r2SCAN meta-GGA predicts that Ru substituting for Rh at the Σ5 (310)[001] symmetric tilt grain boundary in RhAl with the CsCl structure (Rh-site substitution at the loosest site, GB area per solute 0.84 nm²) (remark: not checked against measurements) has an E_seg relative to a substitutional site in bulk RhAl (negative if bound) of 0.21 eV.

GGA-PBEsol predicts that Si substituting for Al at the coincidence interface of RhAl(110) with O-terminated α-quartz SiO2(0001) (one solute atom per 1.25 nm², matched at 10:6 surface cells, rotated by 0°, SiO2 strained by 0.9% and -1.1%) (remark: not checked against measurements; an idealized interface, with no sites tried inside the SiO2; the partner has distorted) has a minimum segregation energy over all sites, relative to a substitutional site in bulk RhAl (negative if bound) of -0.77 eV.